DFT results

a Ge vacancy near the pseudomorphic Si₀.₅Ge₀.₅/Si(001) interface (Si₀.₅Ge₀.₅ side of interface 1, d = 7.8 Å, NN = 2 Ge + 2 Si) was studied in r2SCAN meta-GGA (remark: one site in one model; shallow levels aren't counted; a nearby site is lower; a lower state of another sort isn't counted), where its stable charge with the Fermi level at the VBM of Si0.5Ge0.5 equals 0.00 e and its stable charge with the Fermi level at the CBM of Si0.5Ge0.5 equals -2 e.
Within r²SCAN + Boltzmann transport with a constant relaxation time, LuAu₂ [I4/mmm] (after r2SCAN structural relaxation) (remark: this method missed its lab check on Hall coefficients for a constant mean free path) is found to have an ordinary weak-field Hall coefficient at 295 K (negative if electron-like) (field along a) of -3.67 ×10⁻¹⁰ m³/C, an ordinary weak-field Hall coefficient at 295 K (negative if electron-like) (field along c) of 1.02 ×10⁻¹⁰ m³/C and an ordinary weak-field Hall coefficient at 295 K (negative if electron-like) (averaged over directions) of -2.10 ×10⁻¹⁰ m³/C.
Within DD-PBE0 + transition-state theory with r²SCAN prefactors, interstitial H in amorphous In-Ga-Zn oxide (In:Ga:Zn = 2:1:1) (171-atom sample no. 8) (remark: a learned potential made the glass; the activation energy is too high, to judge by measurements) is found to have a log10 of the defect's diffusivity in cm²/s (charge +1, at 100 °C) of -23.3, a log10 of the defect's diffusivity in cm²/s (charge +1, at 200 °C) of -18.7, a log10 of the defect's diffusivity in cm²/s (charge +1, at 300 °C) of -15.7 and a log10 of the defect's diffusivity in cm²/s (charge +1, at 400 °C) of -13.6.
The etch step Cl2(g) → 2 Cl (each on 1 Ti) (Cl2 breaking its Cl-Cl bond) on bare C54-TiSi2(001) (cell area 1.57 nm²) was studied in r²SCAN+rVV10 (remark: the surface is metastable, as it has a lower form), where its zero-point correction to the reaction energy (from the separated reactants to the product) equals 0.02 eV.
Within r²SCAN-D4//ωB97X-D3(BJ), the gas-phase dissociation Co(C2H4)2 → Co(C2H4) + C2H4 (remark: not checked against measurements; a ground state's spin is unsure) is found to have a bond dissociation energy at 0 K of 2.08 eV.
missing O atom near the interface of amorphous Al₂O₃ with amorphous InGaZnO₄ (at a depth of 1.6 Å in amorphous InGaZnO₄ from interface 2, with 2 In and 2 Zn nearest neighbors) was studied in r2SCAN meta-GGA (remark: one site in one model; shallow levels aren't counted; includes a wider rearrangement of the stack; a lower structure may be missing), where its stable charge across the gap of amorphous InGaZnO4 equals 2 e.
Within RPBE//rev-vdW-DF2, cyclo[CCH(O)CH2CH2CHCH] adsorbed on Ru(10-11) (remark: the same calculation in rev-vdW-DF2 missed its lab check) is found to have a formation energy (against H2O(g), CH4(g) and H2(g)) of 7.25 eV.
Within rev-vdW-DF2//r²SCAN+rVV10, the reaction O-H* + PH2(tBu) → O-PH(tBu)* + H2 (PH2(tBu) = (tert-butyl)phosphine) on a-Si₂N₂O with NH₂, OH and NH surface densities of 1.7, 3.4 and 3.4 nm⁻² (supercell area of 1.18 nm²) (remark: r2SCAN+rVV10 missed its lab check on barriers; its edge-sharing tetrahedra may be unusually reactive; one patch of a glass that a learned potential made; the slab has a lower form) is found to have an activation barrier (from the adsorbed state) of 2.38 eV and a transition-state energy (relative to the separated reactants) of 1.90 eV.
Within HSE06 hybrid DFT, a Fᵢ center in C40 MoSi₂ (Δμi = 0 for all elements, relative to the elemental phases) (remark: an unsure finite-size correction; a lower state may be missing; not checked against measurements) is found to have a formation energy with Fermi level in mid gap of 2.41 eV, a most stable charge with Fermi level in mid gap of -1 e, a formation energy with Fermi level at valence band top (charge +1) of 2.34 eV and a formation energy with Fermi level at valence band top (charge -1) of 2.68 eV.
Within ωB97X-D3(BJ), the vapor-phase ligand metathesis of CrO₂Cl₂ with BH₃ giving CrH(O)₂Cl and BH₂Cl (remark: a species has a lower, rearranged form) is found to have a reaction entropy at 298 K and 1 bar of 25.4 J/(mol K) and a zero-point contribution to the reaction enthalpy of 1.1 kJ/mol.
an MFM capacitor at V = 0 (film: Pca21 Hf₀.₅Zr₀.₅O₂ (001), both electrodes: IrO₂ (100) with O termination) (8 cation planes thick, ordered alloy, rutile IrO2 strained to fit the film, abrupt single-domain model, polarization counted from cubic fluorite, at the interface that the polarization points away from) was studied in r²SCAN+rVV10 (remark: not checked against measurements; the film became distorted at an interface; the film reconstructed here), where its distance from the film's outermost cations to the electrode's first plane equals 1.72 Å, its buckling of the electrode's first plane equals 0.39 Å, its Bader charge of the nearer half of the electrode equals -0.76 e/nm², its mean Bader charge of the film's outermost O equals -1.09 e and its greatest height of the film's O beyond its outermost cations equals 1.49 Å.
Within ωB97M(2)//PBE0-D3(BJ), the gas-phase reaction SnH3I → SnH2 + HI (remark: not checked against measurements) is found to have a reaction enthalpy at 298 K of 186.0 kJ/mol.
Within optB88-vdW//rev-vdW-DF2, the reaction H2O* + O* → 2 OH* on Ir(111) (remark: the same calculation in rev-vdW-DF2 missed its lab check; the top lies below the separated reactants or products) is found to have an activation barrier from the separately adsorbed reactants of 0.28 eV.
A Cl atom (bonded to Al, and to Ni of the surface) of intact adsorbed AlCl3 on pristine NiSi(010) in the Pnma setting with b as the smallest lattice parameter (surface coverage 0.89 nm⁻²) was studied in r²SCAN+rVV10 (remark: the thin slab distorts; the surface is metastable, as it has a lower form), where its bond length Cl-Al equals 2.21 Å, its bond length Cl-Ni (to the surface) equals 2.38 Å and its height above the adsorbate-free surface's top heavy atom equals 2.3 Å.
Within HSE06 hybrid DFT, a Coᵢ center in monoclinic HfO₂ [P2₁/c] (charge +3, spin 1, about Ci symmetry, nucleus: O with 3 Hf at 2.07 to 2.08 Å, 3.64 Å from the atom with the most spin, mean of 2 alike) is found to have an isotropic ¹⁷O hyperfine coupling a of -0.68 MHz, an axial ¹⁷O hyperfine coupling b (A∥ = a + 2b) of -0.64 MHz, a quadrupole coupling eQVzz/h of ¹⁷O of -0.82 MHz, a field-gradient asymmetry η of 0.88, a net spin on the atom (in its Voronoi cell) of 0.003 electrons and a net p spin on the atom (in its PAW sphere) of 0.003 electrons.
Within harmonic transition-state theory on r²SCAN+rVV10//rev-vdW-DF2, the surface reaction SiCl₂SiCl₃(a) → SiCl₃(a) + SiCl₂(a) on (Sc,Si)-terminated ScSi(010) in the c < a < b axis convention (remark: the same calculation in rev-vdW-DF2 missed its lab check on barriers; a bond is so stretched that an adsorbate may be little more than its pieces; only an estimate, as no saddle converged; further bonds break past the saddle) is found to have a log10 of the forward rate constant in s⁻¹ (200 °C) of 9.3, a log10 of the forward rate constant in s⁻¹ (300 °C) of 9.9 and a log10 of the forward rate constant in s⁻¹ (400 °C) of 10.4.
free-standing 2H-WS₂ monolayer with As at the S site was studied in HSE06 hybrid DFT, where its most stable charge with Fermi level in mid gap equals -1 e, its highest stable charge equals 0.00 e and its lowest stable charge equals -1 e.
Within RPBE, a V_Al center in Al₃Ir [P6₃/mmc] (remark: the same calculation in r2SCAN missed its lab check on diffusion in compounds; the crystal distorts easily, so it may depend on the cell) is found to have a migration barrier (in the basal plane) of 0.01 eV and a migration barrier (along c) of 0.58 eV.
Within HSE06 hybrid DFT, a La_Hf center in HfSiO₄ [I4₁/amd] (lowest-energy configuration for each charge state) (remark: the supercell may bias an open shell's anisotropy; not checked against measurements) is found to have a transition level above the valence band top at a hydrostatic volume change of -1.5% (+1/0) of 0.305 eV, a transition level above the valence band top at a hydrostatic volume change of +1.5% (+1/0) of 0.333 eV, a transition level above the valence band top at -2% biaxial strain in the (001) plane (+1/0) of 0.391 eV, a transition level above the valence band top at +2% biaxial strain in the (001) plane (+1/0) of 0.249 eV, a transition level above the valence band top at -1% strain under uniaxial stress along [100] in the most favourable orientation (+1/0) of 0.323 eV and a transition level above the valence band top at +1% strain under uniaxial stress along [100] in the most favourable orientation (+1/0) of 0.293 eV.
the product complex of the gas-phase protolysis IrCp(CO)2 + CH3OH → Ir(CH3O)(CO)2 + CpH (singlet) was studied in PW6B95-D3(BJ)//ωB97X-D3(BJ) (remark: not checked against measurements), where its enthalpy at 298 K relative to the separated reactants equals 65.5 kJ/mol.
A surface O atom (bonded to 3 Si; 3.7 Å below the adsorbate-free surface's top heavy atom) beside reacted SiHCl3 (split into Cl3Si (on O) and H (on Si)) on dried a-SiO₂ with strained, exposed Si atoms and 1.4 free OH groups per nm² (surface coverage 0.69 nm⁻²) was studied in r²SCAN on r²SCAN+rVV10 geometries (remark: one small patch, and a learned potential made the glass; the surface is metastable, as it has a lower form; other products may be lower), where its Bader charge of O (ground state) equals -1.66 e and its Bader charge of O (with the core hole, counting its charge) equals -0.98 e.
Within rev-vdW-DF2, the surface step cyclo[CH(SiH₂)CHCHCHCH]* → (Cp)* + SiH₂* on the Ru/Si-terminated CsCl-type RuSi(110) surface (remark: this method missed its lab check) is found to have an activation barrier from the adsorbed reactant of 0.85 eV.
thermal ALD of Al3Sc on Al/Sc-terminated Al3Sc(111) from ScCp3, then Al(CH3)3, then H2 (doses: 10 Pa for 2 s then 100 Pa for 10 s then 100 Pa for 10 s, with 5 s purges) was studied in a mean-field microkinetic model on RPBE//rev-vdW-DF2 (worse than guessing on published processes) (remark: this model missed its lab check; the precursor already loosens a ligand as it lands; the model has no sink for the precursor's carbon, so any that stays limits growth; saturation is unsure, as dense layers rebuild the surface; no growth of Al3Sc, with solid C favoured; that may be false, as this functional puts deposition too far uphill), where its net Al growth per cycle (200 °C) equals 0.00 atoms/nm² and its net Sc growth per cycle (200 °C) equals 0.00 atoms/nm².
Within r²SCAN molecular dynamics, the recoil ejection of NH from the surface of β-Si3N4(0001) with 6.0 Si-H and 6.0 NH per nm² (kick along the outward normal to the group NH as a whole, which has 2 N-Si bonds to the surface and whose N lies 1.22 Å below the highest atom, 1.50 nm² cell at 0 K, one trajectory after a recoil of 11.21 eV) is found to have a greatest force pulling the NH back of 6.70 eV/Å, a rise of the NH at the greatest force of 0.8 Å, an angle of its flight from the normal (as the NH comes clear) of 52 degrees, a kinetic energy of its lateral motion (as the NH comes clear) of 0.53 eV, a kinetic energy of its rotation and vibration (as the NH comes clear) of 0.15 eV and a kinetic energy of the slab (as the NH comes clear) of 1.66 eV.
gaseous IrHCl (name: chlorohydridoiridium) was studied in PBE0-D3(BJ)//ωB97X-D3(BJ), where its electronic energy of the quartet relative to the doublet equals 0.25 eV.
the Be + Nb system (two neutral atoms in free space) (energetically most favorable electronic state identified) was studied in scalar-relativistic r²SCAN, where its highest occupied orbital energy (0.1 Å apart) equals -4.35 eV, its highest occupied orbital energy (0.125 Å apart) equals -4.37 eV, its highest occupied orbital energy (0.15 Å apart) equals -4.39 eV, its highest occupied orbital energy (0.2 Å apart) equals -4.47 eV, its highest occupied orbital energy (0.25 Å apart) equals -4.48 eV and its highest occupied orbital energy (0.3 Å apart) equals -4.43 eV.
The reaction Al(Me2amd)* + 2 F* → Al vacancy + AlF2(Me2amd)(g) (Me2amd = N,N'-dimethylacetamidinate) at a top Al atom (originally bonded to 5 F) on α-AlF₃ (112̄0) (cell area 1.39 nm²) was studied in HSE06-D3(BJ)//r²SCAN+rVV10 (remark: not checked against measurements), where its desorption energy of the etch product equals 4.33 eV.
Within one-shot HSE06 on r²SCAN+rVV10 orbitals and geometries, a free-standing Hf₀.₅Zr₀.₅O₂ slab (parent phase: monoclinic P21/c, orientation: (1̄01), cation layers: 8) (ordering: alternating Hf/Zr planes, biaxial strain: +1.5%, adsorbates: none) (remark: this method missed its lab check; the k-mesh can miss a band edge) is found to have an ionisation energy (from the bulk band edge, mean of both faces) of 7.34 eV.
Within one-shot HSE06 on r²SCAN+rVV10 orbitals and geometries, a free-standing (101) film of 5 cation layers cut from tetragonal (P42/nmc) ZrO2 (indexed on a 3.6 × 3.6 × 5.2 Å cell, in-plane lattice relaxed, with areas as cut, bare) (remark: not checked against measurements) is found to have a surface energy (mean of both faces) of 1.00 J/m2, an energy relative to the bulk monoclinic (P21/c) phase of 380.9 meV per cation and an energy of the crystal that it was cut from relative to the bulk monoclinic (P21/c) phase of 96.6 meV per cation.
The recoil ejection of N from the surface of adsorbate-free NbN(100) (single trajectory, topmost N bonded to 5 Nb atoms of the slab and given 7.93 eV of kinetic energy along the outward normal, 0.78 nm² supercell, T = 0 K) was studied in r²SCAN molecular dynamics, where its kinetic energy of the N along the normal (at 5.23 fs) equals 7.18 eV, its kinetic energy of the N along the normal (at 10.97 fs) equals 5.25 eV, its kinetic energy of the N along the normal (at 16.76 fs) equals 3.21 eV, its kinetic energy of the N along the normal (at 26.43 fs) equals 1.41 eV, its kinetic energy of the N along the normal (at 40.92 fs) equals 0.68 eV and its kinetic energy of the N along the normal (at 57.76 fs) equals 0.47 eV.
Within HSE06 (partly with r²SCAN force constants) + T-matrix and Boltzmann transport, a Zr_Ga center in ZnInGaO₄ [R3m] (modeled as ordered, net charge +1 per defect, ignoring phonon scattering by free carriers, mean over all directions) (remark: the same calculation in r2SCAN missed its lab check on dopants that give free carriers; the defect's scattering is probably a little low; the real, disordered material conducts heat much less well) is found to have a threshold defect concentration (lowering the lattice thermal conductivity at 300 K by 10%) of 2.3e+20 cm⁻³.
Within rev-vdW-DF2, the scission of surface-bound HCl into adsorbed Cl and H on the Si-terminated (011) plane of IrSi (Miller indices referred to axes with b < a < c) (remark: this method missed its lab check) is found to have an activation barrier from the adsorbed reactant of 0.08 eV and an energy of the transition state relative to the gas-phase reactant of -0.26 eV.